DFT results

Crystal  Symmetry  System  Theory  Remark  Nearest-neighbor Al-Ge distance (charge state -1) [Å]
α-germanium(II) telluride  R3m, no. 160  Al in an interstitial position  HSE  the guest may have taken a host atom's site; this charge state isn't settled  2.49